{"compound": "YPt2Ga", "space_group": "P63/mmc", "method": "r2SCAN meta-GGA", "heat of formation [eV per atom]": -1.14}